Calculations on MeSH adsorbed on a free monolayer of MoS2 (coverage 0.72 per nm², intact) with r2SCAN+rVV10 yield a d_min(S_ads···S_surf), nonbonded of 3.55 Å, a largest C-H bond length change upon adsorption of 0.002 Å, a largest S-C bond length change upon adsorption of -0.001 Å and a largest S-H bond length change upon adsorption of 0.001 Å.